Computed values

Within ωB97X-D3(BJ), the gas-phase ligand exchange Al(CH3CH(CH3)O)(CH3)2 + SiCl(CH3)3 → Al(CH3)2Cl + Si(CH3)3(OCH(CH3)2) is found to have a r(Al–O) of the reacting bond in the first reactant of 1.70 Å, a MBO of the reacting Al–O bond in reactant 1 of 1.14, an Al Hirshfeld charge (first reactant) of 0.61 e, a bond distance d(Si–Cl) (reactant 2, reacting bond) of 2.08 Å, a Mayer bond order of the reacting Si-Cl bond in the second reactant of 1.09 and a q_Hirshfeld(Si) in reactant 2 of 0.39 e.